Simulation summary

Within r²SCAN, TaW3 [Immm] is found to have an energy of formation of -0.09 eV/atom.

Within QSGW, Tl2TiO3 [Pnma] is found to have a least direct gap by QSGW of 4.28 eV.

Fe5Sn [P-3m1] was studied in r²SCAN, where its energy of formation equals 0.05 eV/atom.

Zn3BeSe4 [P-43m] was studied in r2SCAN+rVV10, where its density equals 5.15 g/cm³, its energy above competing phases equals 16 meV/atom and its cohesive energy equals 3.31 eV/atom.